Computed values

compound & symmetry & case & functional & remark & isotropic hyperfine coupling constant of ¹⁷⁷Hf [MHz] & axial part (A∥ − A$_{iso}$)/2 of the ¹⁷⁷Hf hyperfine tensor [MHz] \\
\hline
Hf1 O4 Si1 & I4$_1$/amd, no. 141 & vacant oxygen site, charge +1, spin 1/2, about Cs symmetry, nucleus: Hf with 7 O at 2.02 to 2.26 Å, 3.74 Å from the atom with the most spin & r2SCAN on HSE06 geometries & this charge is never the stable one; the isotropic part lacks core polarization & 18.0 & 3.66 \\
baddeleyite-type HfO$_2$ & - & nickel dopant on a hafnium site, charge 0, spin 1, about C1 symmetry, nucleus: Hf with 7 O at 2.04 to 2.25 Å, 3.82 Å from the atom with the most spin & PBEsol on HSE06 geometries & hardly checked against measurements for such a metal; the ground state is unsure; not a gapped ground state in this method; the isotropic part lacks core polarization & -6.18 & -0.11 \\
ordered Hf$_{0.5}$Zr$_{0.5}$O$_2$ & Pc, no. 7 & titanium dopant on a hafnium site, polar orthorhombic phase, Hf and Zr in alternate (001) planes, charge -1, spin 1/2, about C1 symmetry, nucleus: Hf with 7 O at 2.04 to 2.30 Å, 3.75 Å from the atom with the most spin & r2SCAN on HSE06 geometries & hardly checked against measurements for such a metal; the isotropic part lacks core polarization & 1.07 & 0.17 \\